DFT results

## silicon vacancy close to the Si(001)/Al2O3 interface, 4.6 Å into the Si from interface 1, the upper (001) face of Si against Al2O3, at a site bonded to 4 Si
HSE06 hybrid DFT results
remark: one site in one model; one charge is only metastable; a nearby site is lower; a lower state of another sort isn't counted; not converged with the cell's size; this method missed its lab check
vertical level above valence band of Si (charge +2 to +1): -0.02 eV
relaxation energy after the vertical transition (charge +2 to +1): 0.20 eV
mass-weighted displacement ΔQ between the charge states (+2/+1): 2.2 amu^½ Å